Computed values

GGA-PBE gives Pt2Si [P63/mmc] (at 3 GPa) an a of 4.093 Å, a density of 15.50 g cm⁻³ and an average distance from each atom to its closest neighbor of 2.516 Å. As measured, Pt2Si (I4/mmm) at ambient pressure has a density of 16.268 g/cm³ (X-ray). GGA-PBEsol gives AlGaSb2 [P3m1] (remark: without LO-TO splitting) a highest-frequency Γ mode without LO–TO splitting of 316 cm^-1. PBE+U gives F5MnOV [P31] an a of 5.464 Å and a unit-cell edge length c of 13.78 Å. r²SCAN predicts that As2GaInN4 [P3m1] has a wavenumber of the lowest-lying optical phonon at the Brillouin zone centre (negative if imaginary) of 76.97 cm^-1. GGA-PBEsol gives Li2O6SnW [P4/m] (remark: without LO-TO splitting) a highest-frequency Γ mode without LO–TO splitting of 862 cm^-1. GGA-PBEsol predicts that CoMn2O3 [Immm] (biaxially strained by -2.4% in the (001) plane) has a theoretical band gap of 0.0 eV. GGA-PBEsol gives N4Sn3 [I-43d] an E_f of 0.2 eV per atom. GGA-PBE predicts that hexagonal Cl3La (biaxially strained by +1.2% in the (0001) plane) has a strain energy of 0.608 meV atom⁻¹ and an average in-plane stress (tensile positive) of 0.405 GPa. GGA-PBE predicts that rutile GeO2 (+2.25% (001) biaxial strain, out-of-plane dimension fixed) has a wavenumber of the lowest-lying optical phonon at the Brillouin zone centre (negative if imaginary) of 164.6 cm^-1. r2SCAN+rVV10 gives VSSe [P-6m2] (+2% biaxial strain in the (0001) plane, other dimensions held) a net magnetization of 0.3 Bohr magnetons per atom. GGA-PBEsol gives Al2O3 [P3121] a static dielectric constant κ of 8. As measured, Al2O3 (phase not stated) has a static permittivity of 9.4 (ceramic, 293 K). RPBE gives AlCuNiRu [P4mm] (ε_[001] = -2%, uniaxial) a density of states within about 0.2 eV of the Fermi energy of 1.080 states/eV per atom, a mean magnitude of the group velocity on the Fermi surface of 2.436 10⁵ m/s, a strain energy of 1.574 meV atom⁻¹ and a uniaxial normal stress (compression negative) of -2.061 GPa. HSE gives SiGe [P-6m2] (at 1.5 GPa) a theoretical direct band gap of 0.885 eV. GGA-PBEsol gives Al2CaHfO6 [I-42m] (lattice fixed to that of PbAl2HfO6) a theoretical band gap of 3.0 eV. rev-vdW-DF2 predicts that ClCrSb [P3m1] (remark: not the ground state) has an E_f of -0.3 eV per atom. SevenNet-l3i5 (machine-learned potential) gives Au3BiIn [P2/m] (biaxially strained by -1% in the (001) plane) a strain energy of 0.381 meV atom⁻¹ and an average in-plane stress (tensile positive) of -0.269 GPa. MACE-MPA-0 (machine-learned potential) predicts that C4NbTa4V3 [Pm] has a G_H of 94.33 GPa, an E_VRH of 250.4 GPa, a ν_H of 0.327, an aggregate compressional wave velocity V_P of 5.798 km s⁻¹, an aggregate shear-wave velocity V_S of 2.938 km s⁻¹ and a Debye characteristic temperature from elastic data of 418.2 K. HSE06@PBE predicts that a sheet of ZnSn5O6 has a theoretical direct band gap of 3.525 eV. PET-OMAD-S (machine-learned potential) predicts that a nanosheet of SeTeW (remark: without LO-TO splitting) has a highest-frequency Γ mode without LO–TO splitting of 281 cm^-1. r²SCAN gives Fe3Ni2 [C2/m] (-2.25% uniaxial strain along [001]) a density of states within about 0.2 eV of the Fermi energy of 0.801 states/eV per atom, a spin polarisation of the electronic states near the Fermi level of -67.50 %, a largest local magnetic moment (spin contribution) of 2.867 Bohr magnetons, a strain energy of 7.015 meV atom⁻¹ and a uniaxial normal stress (compression negative) of -9.155 GPa. Measurements on unstrained Fe0.6Ni0.4 (alloy, Fm-3m) find an ordered moment of 2.44 μB (polycrystal, for Fe, 298 K, disordered, neutron scattering). rev-vdW-DF2 predicts that AlBN2 [Pmma] (at a pressure of 4.5 GPa) has a V/N of 10 Å^3/atom. GGA-PBE gives CdZn5O6 [P31m] a theoretical band gap of 0.4 eV. GGA-PBEsol gives CaCrCl5 [C2/c] a density of 2.663 g cm⁻³, an average distance from each atom to its closest neighbor of 2.366 Å, an a of 10.61 Å, a lattice parameter b of 7.615 Å, a unit-cell edge length c of 9.044 Å and a lattice parameter β (conventional cell) of 113.2 deg. GGA-PBEsol gives hexagonal La2O3 [P-3m1] a theoretical direct band gap of 3.869 eV. In the lab, La2O3 (C-form, Ia-3) shows an optical gap of 5.6 eV (film, onset of strong absorption, UV absorption edge). PET-MAD-S 1.6 (machine-learned potential) gives GaN8Sc5Y2 [P4/mmm] a V/N of 12 Å^3/atom. GGA-PBE predicts that Ge2Te5Y2 [P-3m1] has an electron effective mass m* of 0.19 mₑ. GGA-PBE predicts that BaN3Sn [Pm-3m] (at a pressure of 6 GPa) has a density of states within about 0.2 eV of the Fermi energy of 1.107 states/eV per atom. GGA-PBE gives GePb4Sn3 [Cm] a density of states within about 0.2 eV of the Fermi energy of 0.164 states/eV per atom. GGA-PBEsol predicts that MgO [Pm-3n] has a density of 2.303 g cm⁻³, an average distance from each atom to its closest neighbor of 1.975 Å, an a of 5.587 Å and a shortest Mg–X distance (X any atom) of 1.975 Å. As measured, MgO (periclase, Fm-3m) has a density of 3.6 g/cm³ (298 K). GGA-PBE predicts that BCr10Ge6 [P-31m] has an a of 7.148 Å and a unit-cell edge length c of 4.843 Å. PET-OMAD-S (machine-learned potential) gives Co3NiSi8 [Cmmm] (at a pressure of 5 GPa) a V/N of 12 Å^3/atom. DFT-LDA gives Al6TaTi [Cmmm] (biaxially strained by +3% in the (001) plane) an a of 5.515 Å, a lattice parameter b of 8.743 Å, a unit-cell edge length c of 5.321 Å, a density of 5.057 g cm⁻³, an average distance from each atom to its closest neighbor of 2.656 Å and a smallest first-neighbour distance of tantalum of 2.661 Å.